| crystal | space group | functional | lowest optical phonon at the zone centre (negative if imaginary) [cm⁻¹] |
|---|---|---|---|
| monoclinic As2 Ba6 Pt1 | C2/m | PBEsol | 28.43 |
| tetragonal Al4 Nb1 Ru5 | P4/mmm | PBEsol | 75.60 |
| tetragonal Mg1 Sc1 Y1 | P4/nmm | PET-MAD-S 1.6 (machine-learned potential) | 70.76 |
| tetragonal Ga2 Hf1 Zr2 | P4/mbm | PBEsol | 76.47 |